Simulation summary

* tetragonal AgBaNaGeS4 [I-4]: PBEsol reciprocal of the direction-averaged inverse hole effective mass 1.344 mₑ, G_Hill 15.83 GPa, Hill Young's modulus EH 42.33 GPa, elastic constant C11 79.31 GPa, elastic constant C12 38.57 GPa
* orthorhombic Ga2BaSe4 [Cccm], +2.25% (010) biaxial strain, out-of-plane dimension fixed: PBEsol reciprocal of the direction-averaged inverse hole effective mass 0.570 mₑ, ΔE vs. the undeformed cell 6.339 meV atom⁻¹, mean in-plane stress (negative in compression) 1.555 GPa
* Ruddlesden-Popper Sr2SnO4 [I4/mmm]: vdW-DF-cx reciprocal of the direction-averaged inverse hole effective mass 1.348 mₑ
* YSc4GaN6 [P2/m], +3% uniaxial strain along [100]: r²SCAN reciprocal of the direction-averaged inverse hole effective mass 0.402 mₑ, ΔE vs. the undeformed cell 9.775 meV atom⁻¹, uniaxial stress (tension positive) 9.031 GPa
* trigonal ZnCa2O3 [P-3m1]: r²SCAN reciprocal of the direction-averaged inverse hole effective mass 0.932 mₑ
* SiO2 [P6322]: BLYP reciprocal of the direction-averaged inverse hole effective mass 1.775 mₑ
* Pb6CdTe7 [I4/mmm]: r²SCAN reciprocal of the direction-averaged inverse hole effective mass 0.224 mₑ
* monoclinic HgCN2 [P2_1/c], P = 2 GPa: rev-vdW-DF2 reciprocal of the direction-averaged inverse hole effective mass 0.996 mₑ
* rhombohedral Na3NO3Se [R3c]: HLE17 (remark: doubtful) reciprocal of the direction-averaged inverse hole effective mass 9.096 mₑ
* monoclinic Ta2Sn2O7 [C2/m], biaxial ε∥ = +3%, (001) plane: PBEsol reciprocal of the direction-averaged inverse hole effective mass 0.962 mₑ, ΔE vs. the undeformed cell 11.71 meV atom⁻¹, mean in-plane stress (negative in compression) 4.552 GPa
* monoclinic HfLi2K2S4 [C2/m], under +1.12% shear between [010] and [001]: PBEsol (remark: doubtful) reciprocal of the direction-averaged inverse hole effective mass 0.677 mₑ
* MgZnO2 [I-42d], +0.75% biaxial strain in the (001) plane: PBEsol reciprocal of the direction-averaged inverse hole effective mass 0.926 mₑ, ΔE vs. the undeformed cell 0.370 meV atom⁻¹, mean in-plane stress (negative in compression) 0.704 GPa
* PbSbF5 [Cc]: r2SCAN+rVV10 reciprocal of the direction-averaged inverse hole effective mass 3.699 mₑ
* LiAlSe2 [I-42d], -2.4% uniaxial strain along [100]: SCAN reciprocal of the direction-averaged inverse hole effective mass 0.631 mₑ
* triclinic C8H26Al2N4 [P-1]: rVV10 (remark: doubtful: the cell isn't fully relaxed) reciprocal of the direction-averaged inverse hole effective mass 3.130 mₑ
* InSiTe3, atomically thin sheet, under an in-plane biaxial strain of -1.5%: HSEsol (remark: doubtful) reciprocal of the direction-averaged inverse hole effective mass 0.304 mₑ
* orthorhombic TiO3 [Cmcm]: r2SCAN+D3(BJ) (remark: doubtful) reciprocal of the direction-averaged inverse hole effective mass 3.439 mₑ
* orthorhombic HCl [Pnma], P = 3 GPa: LDA reciprocal of the direction-averaged inverse hole effective mass 0.953 mₑ
* Lu2Al3P3S3 [Pmm2]: r²SCAN reciprocal of the direction-averaged inverse hole effective mass 1.302 mₑ
* orthorhombic Al2Ga5InP2As6 [Fmm2]: r²SCAN reciprocal of the direction-averaged inverse hole effective mass 0.183 mₑ
* CuZn2P2O8 [P-1]: r²SCAN reciprocal of the direction-averaged inverse hole effective mass 2.154 mₑ, highest spin magnetic moment among all atomic sites 0.680 Bohr magnetons
* trigonal Ga2In4Se5S [P3m1], P = 8 GPa: rev-vdW-DF2 reciprocal of the direction-averaged inverse hole effective mass 0.292 mₑ
* ZrTiO4 [P2/c], -2% biaxial strain in the (010) plane: r²SCAN reciprocal of the direction-averaged inverse hole effective mass 1.865 mₑ, ΔE vs. the undeformed cell 12.76 meV atom⁻¹, mean in-plane stress (negative in compression) -9.595 GPa
* high-pressure clinoenstatite (MgSiO3) [C2/c], biaxial ε∥ = +1%, (100) plane: r²SCAN (remark: doubtful) reciprocal of the direction-averaged inverse hole effective mass 2.779 mₑ